Simulation summary

Crystal	Case	Functional	Remark	Result
reaction SiH₃CH₃* → CH₃* + SiH₃* on Ni/Si-terminated NiSi(111) precovered with 1.9 (Cp) per nm²	1.54 nm² surface supercell	harmonic transition-state theory on r2SCAN+rVV10//rev-vdW-DF2	the same calculation in rev-vdW-DF2 missed its lab check on clean surfaces' barriers; only an estimate, as no saddle converged	log₁₀(k_−1/s⁻¹), reverse step, per site with θ = 1 for each reacting adsorbate, T = 300 °C -7.7; log10(sr) at 300 °C, with sr the reactive sticking coefficient without blocking by the layer -8.2
reaction RhO(EtCp)* → RhO* + (EtCp)* on Rh(211)	-	harmonic transition-state theory on rev-vdW-DF2	this method missed its lab check on barriers	log₁₀(k_−1/s⁻¹), reverse step, per site with θ = 1 for each reacting adsorbate, T = 300 °C 9.2